* tetragonal HfZr2S(001) surface [#86]: r²SCAN work function 3.58 eV
* cubic Nb6PdAu(312) surface [#200]: r²SCAN work function 3.91 eV
* L21 Co2HfAl(110) surface: r²SCAN work function 4.32 eV
* orthorhombic V5GaC2(013) surface [#71]: r²SCAN work function 3.87 eV
* tetragonal Mg2Zr3N5(001) surface [#139]: GGA-PBEsol work function 2.69 eV
* hexagonal La5Ge3(10-12) surface [#193]: r²SCAN work function 2.92 eV
* NaBaPd [Pnma], (001) surface: r²SCAN work function 2.64 eV
* Ti3Zn2N2 [P-3m1], (01-12) surface: r²SCAN work function 3.51 eV